First-principles data

1. BaMg2Bi2 (0001) with a Li2O (111) overlayer, coincidence cell 2: r²SCAN+rVV10 W_sep 0.629 J/m^2, d_min (film–substrate) 2.08 Å, dipole potential step across the interface -1.94 eV
2. W (110) on MgGa2O4 (001): r²SCAN+rVV10 (remark: this method failed a lab check: a work of adhesion's change between two substrates) W_sep 1.36 J/m^2, W_adh (upper limit 2 × metal surface energy) 1.36 J/m^2, θ_c 131 degrees
3. WP2 (010) with a ZrC (100) overlayer: r²SCAN+rVV10 W_sep 1.63 J/m^2, d_min (film–substrate) 1.80 Å, contact potential difference (CPD) -1.10 eV
4. K2MgH4 (001) with a CaF2 (110) overlayer, coincidence cell 2: r²SCAN+rVV10 W_sep 0.310 J/m^2, d_min (film–substrate) 2.53 Å, dipole potential step across the interface 0.0415 eV
5. Ba3V2O8 (01-12) with a NaF (100) overlayer: r²SCAN+rVV10 W_sep 0.440 J/m^2, d_min (film–substrate) 2.23 Å, dipole potential step across the interface -0.226 eV
6. Os (10-10) with a Ru (10-10) overlayer, coincidence cell 2: r²SCAN+rVV10 W_sep 7.77 J/m^2, d_min (film–substrate) 2.66 Å, contact potential difference (CPD) -0.388 eV
7. Pnma NiSi(001) on Fm-3m CdF2(111), fit 2: r²SCAN+rVV10 (remark: this method failed a lab check: work of separation) W_sep 1.24 J/m^2
8. BaSnO3 (100) with a Na (100) overlayer: r²SCAN+rVV10 (remark: this method failed a lab check: work of separation) W_sep 1.97 J/m^2
9. TiN(001) on SiO2(0001) (quartz structure): r²SCAN+rVV10 (remark: this method failed a lab check: a work of adhesion's change between two substrates) W_sep 0.350 J/m^2, W_adh (upper limit 2 × metal surface energy) 0.349 J/m^2, θ_c 144 degrees
10. SrO (100) with a ZrB12 (100) overlayer: r²SCAN+rVV10 (remark: this method failed a lab check: work of separation) W_sep 2.16 J/m^2
11. InGaP2 (001) [zincblende (100)] with a MgO (100) overlayer, coincidence cell 2: r²SCAN+rVV10 W_sep 0.772 J/m^2, d_min (film–substrate) 1.99 Å, dipole potential step across the interface -1.80 eV
12. Pm-3m Mg3NF3(100) on C2/m Ga2O3(100): r²SCAN+rVV10 W_sep 1.92 J/m^2, d_min (film–substrate) 2.00 Å, dipole potential step across the interface -0.533 eV
13. Ca3Ti2O7 (100) with a TiO2 (112) [I41/amd] overlayer: r²SCAN+rVV10 W_sep 1.60 J/m^2, d_min (film–substrate) 1.81 Å, dipole potential step across the interface 3.98 eV
14. cubic ZnS (111)A with a PtCoO2 (0001) overlayer: r²SCAN+rVV10 (remark: this method failed a lab check: work of separation) W_sep 2.50 J/m^2
15. HfS2 (0001) with a MgBr2 (0001) overlayer: r²SCAN+rVV10 W_sep 0.204 J/m^2, d_min (film–substrate) 3.50 Å, dipole potential step across the interface -0.0420 eV
16. bilayer SiSb2Te4: r²SCAN+rVV10 (remark: this method failed a lab check: work of separation) work of separation W_sep 0.343 J/m^2
17. Ge2Sb2Te5 (0001) with a SrCl2 (111) overlayer: r²SCAN+rVV10 W_sep 0.174 J/m^2, d_min (film–substrate) 3.64 Å, dipole potential step across the interface 0.108 eV
18. BeS (110) with a LiZnN (110) overlayer: r²SCAN+rVV10 W_sep 2.39 J/m^2, d_min (film–substrate) 1.68 Å, dipole potential step across the interface -2.12 eV
19. KBrO3 (11-20) with a KF (100) overlayer: r²SCAN+rVV10 W_sep 0.288 J/m^2, d_min (film–substrate) 2.60 Å, dipole potential step across the interface -1.14 eV
20. HfN (100) with a Rh (111) overlayer: r²SCAN+rVV10 W_sep 3.97 J/m^2, d_min (film–substrate) 2.60 Å, contact potential difference (CPD) 3.06 eV
21. MgF2 (100) with a NaMgF3 (001) overlayer: r²SCAN+rVV10 W_sep 1.19 J/m^2, d_min (film–substrate) 1.95 Å, dipole potential step across the interface -1.48 eV
22. P-3m1 MgO2H2(0001) on P-62m CaAgAs(10-10): r²SCAN+rVV10 W_sep 0.800 J/m^2, d_min (film–substrate) 2.22 Å, dipole potential step across the interface -2.19 eV
23. B6O (0001) with a MoSi2 (110) overlayer, coincidence cell 3: r²SCAN+rVV10 (remark: this method failed a lab check: work of separation) W_sep 3.20 J/m^2
24. CaMg2Bi2 (10-11) with a CaMg2Sb2 (10-11) overlayer: r²SCAN+rVV10 W_sep 1.08 J/m^2, d_min (film–substrate) 2.83 Å, dipole potential step across the interface -0.129 eV